| Crystal | Symmetry | Case | Functional | DOS near E_F (about ±0.4 eV) [states/eV per atom] |
|---|---|---|---|---|
| Mg-Rh-Au-Cu compound Mg4Rh2AuCu | R-3m, no. 166 | neutral vacant copper site, supercell of 32 atoms | HSE06 | 0.307 |
| 1T-NbS2 | - | - | GFN1-xTB (tight binding) | 0.935 |
| CaF2-type NiSi2 | - | rhodium atom occupying a silicon lattice site, on 1 of 32 sublattice sites | HSE06 | 0.188 |
| Y7Sc7Te2Se12 | R3 | far pair | HSEsol | 0.448 |